DFT results

Q: What does AM05 give for Hg3MgSeTe3 (space group No. 38)?
A: The formation energy is -0.37 eV/atom.

Q: What does B3PW91 give for Cd5PbS4Se2 (space group P3m1)?
A: The theoretical Eg is 2.18 eV.

Q: What does DFT-PBEsol give for BeAg2GeO4 (space group I-4)?
A: The directionally averaged hole effective mass (harmonic mean) is 2.741 m_0.

Task: estimate the SevenNet-l3i5 (machine-learned potential) result for Pb2SSe (space group No. 141) (at p = 2 GPa).
Answer: atomic volume 27.5 Å^3/atom

Task: estimate the DFT-PBEsol result for WN2 (space group Fd-3m) (+1.2% biaxial strain in the (001) plane) (remark: without LO-TO splitting).
Answer: ω_max(Γ) 1220 cm-1

Q: What does PET-OMAD-S (machine-learned potential) give for In4AlP5 (space group Imm2)?
A: The compression modulus is 68 GPa.

Task: estimate the DFT-PBEsol result for Ge9C (space group No. 160).
Answer: density of states within about 0.2 eV of the Fermi energy 0.080 states/eV per atom

Task: estimate the DFT-r2SCAN result for AgMg2AlSe4 (space group I-42m).
Answer: average electron effective mass 0.19 m_0

Q: What does DFT-PBEsol give for GaIrO4 (space group No. 109)?
A: The elastic constant C33 is 457.0 GPa, the elastic constant C44 is 108.2 GPa, the VRH Poisson's ratio is 0.319, the polycrystalline longitudinal elastic wave velocity vl is 6.513 km/s, the transverse elastic wave velocity in the polycrystal is 3.361 km/s and the Debye temperature (elastic) is 515.4 K.

Q: What does DFT-r2SCAN give for Sr2IrCuC (space group P4/mmm)?
A: The volumetric mass density is 6.435 g cm⁻³, the mean nearest-neighbor separation is 2.526 Å, the unit-cell edge length a is 5.461 Å, the c lattice constant is 3.834 Å and the average of the 8 shortest interatomic distances from the Cu site is 3.336 Å.

Task: estimate the BEEF-vdW result for 1T-SiTe2 (space group No. 164).
Answer: density of states within about 0.2 eV of the Fermi energy 0.474 states/eV per atom and Fermi-surface average of vF 5.137 10⁵ m/s

Task: estimate the DFT-HSE06 result for CrB-type YGe (space group Cmcm) (-1.2% uniaxial strain along [100]).
Answer: atomic volume 22.5 Å^3/atom